First-principles data

We ran HSE06 on ordered KLi4Ta0.5Nb0.5O5 (space group P1) and found that its calculated Eg (direct) is 5.711 eV.
We ran HSE06@PBE on Cs2SnBr3I3 (space group R3m) (ε_biax = +1% in the (11-20) plane) and found that its calculated Eg (direct) is 1.421 eV. Experiment gives unstrained Cs2SnBr3I3 (cubic, Fm-3m) a band gap of 1.43 eV.
When α-Ga2O3 (space group R-3c) (-2.4% uniaxial strain along [11-20]) is calculated with HSE06@PBE, the calculated Eg (direct) is 4.637 eV. When unstrained Ga2O3 (corundum, R-3c) is measured, the smallest direct gap is 5.32 eV.
When ilmenite-type zinc metasilicate (space group R-3) is calculated with PBEsol, the calculated Eg (direct) is 4.073 eV.
When InGaPAs (space group P3m1) (-3% uniaxial strain along [0001]) is calculated with PBEsol, the calculated Eg (direct) is 0.198 eV.
When ordered InP0.5As0.5 (space group P3m1) is calculated with PBEsol (remark: doubtful: the gap is so narrow that the bands may be crossed or inverted), the calculated Eg (direct) is 0.036 eV.
We ran HSE06 on Sr3In3Si2TaO14 (space group P321) and found that its calculated Eg (direct) is 4.742 eV.
We ran GLLB-SC on Sn2PbSeTe2 (space group P21/m) and found that its calculated Eg (direct) is 0.500 eV.
We ran PBE on a sheet of GST124 (+1.5% in-plane biaxial strain) and found that its calculated Eg (direct) is 0.444 eV.
When MgI2 (space group P42/nmc) is calculated with rVV10, the calculated Eg (direct) is 2.944 eV.
When BiSbTe3 (space group R3m) is calculated with GW (G0W0@PBE), the calculated Eg (direct) is 0.282 eV.
When Pb2ZrSnO6 (space group R3m) (uniaxial [0001] strain of -2.25%) is calculated with HSE06@PBE, the calculated Eg (direct) is 4.478 eV.